Li$_{3}$NpV$_{2}$Se$_{6}$ (space group P$\bar{1}$); r2SCAN; net magnetization: 0.67 μ_B/atom
Ni$_{2}$H (space group P$\bar{3}$m1); r2SCAN; net magnetization: 0.00 μ_B/atom
Ca$_{13}$Zn$_{2}$ (space group P$\bar{1}$); r2SCAN; net magnetization: 0.00 μ_B/atom
Fr$_{2}$NaPbF$_{6}$ (space group Fm$\bar{3}$m); r2SCAN; net magnetization: 0.00 μ_B/atom
Sr2NiPd4Sn3 (space group P-4m2); r2SCAN; net magnetization: 0.00 μ_B/atom
Zr3Co2Ru (space group P4/mmm); r2SCAN; net magnetization: 0.33 μ_B/atom
EuLuSi$_{4}$N$_{7}$ (space group P6$_{3}$mc); r2SCAN; net magnetization: 0.54 μ_B/atom
srebrodolskite (dicalcium ferrite); r²SCAN+U; net magnetization: 0.00 μ_B/atom
K4OsO4 (space group I4/m); r2SCAN; net magnetization: 0.00 μ_B/atom
Cs4RbNp3O12 (space group I4/mmm); r²SCAN+U; net magnetization: 0.00 μ_B/atom
GdRu$_{2}$SiC (space group Cmcm); r2SCAN; net magnetization: 0.00 μ_B/atom
K$_{2}$MnW$_{3}$O$_{12}$ (space group R$\bar{3}$m); r²SCAN+U; net magnetization: 0.17 μ_B/atom
Li$_{3}$Sc$_{2}$PuS$_{6}$ (space group C2/m); r2SCAN; net magnetization: 0.00 μ_B/atom
Mn$_{2}$OF$_{3}$ (space group Cmcm); r²SCAN+U; net magnetization: 0.00 μ_B/atom
LiNi$_{2}$P$_{3}$O$_{10}$ (space group P2$_{1}$/m); r²SCAN+U; net magnetization: 0.00 μ_B/atom
V$_{2}$Mo$_{3}$Cr$_{4}$ (space group P$\bar{3}$m1); r2SCAN; net magnetization: 0.00 μ_B/atom
Ti$_{4}$SnSb (space group I4mm); r2SCAN; net magnetization: 0.00 μ_B/atom
EuCdB$_{5}$O$_{10}$ (space group P2$_{1}$/c); r2SCAN; net magnetization: 0.35 μ_B/atom
CeThPu$_{2}$P$_{4}$ (space group P2/m); r2SCAN; net magnetization: 0.00 μ_B/atom
K$_{3}$PuCl$_{6}$ (space group R$\bar{3}$); r²SCAN+rVV10; net magnetization: 0.50 μ_B/atom
BaZnMn$_{2}$F$_{8}$ (space group P2/m); r²SCAN+U; net magnetization: 0.00 μ_B/atom
Mg$_{30}$NiVO$_{32}$ (space group P4/mmm); r²SCAN+U; net magnetization: 0.08 μ_B/atom
Sr$_{2}$ZnRhO$_{6}$ (space group P2$_{1}$/c); r2SCAN; net magnetization: 0.00 μ_B/atom
Na$_{2}$CeCrF$_{8}$ (space group P$\bar{1}$); r²SCAN+U; net magnetization: 0.33 μ_B/atom
KSrRu$_{2}$O$_{8}$ (space group C2/m); r2SCAN; net magnetization: 0.25 μ_B/atom
Li7Cu6O12 (space group P-1); r2SCAN; net magnetization: 0.04 μ_B/atom
cobalt manganite (space group I4$_{1}$/amd); r²SCAN+U; net magnetization: 0.00 μ_B/atom; vs experimental value: CoMn2O4 (spinel): saturation moment per atom 0.014 μB (4 K)
Y$_{2}$Co$_{2}$In (space group Cmmm); r2SCAN; net magnetization: 0.00 μ_B/atom
NiPt$_{2}$ (space group Pnma); r2SCAN; net magnetization: 0.54 μ_B/atom
LaCo3Cr4O12 (space group Im-3); r²SCAN+U; net magnetization: 0.00 μ_B/atom
CaGd$_{2}$Te$_{4}$ (space group P2/m); r²SCAN+rVV10; net magnetization: 0.00 μ_B/atom
ThBi (space group Pm-3m); r²SCAN+rVV10; net magnetization: 0.36 μ_B/atom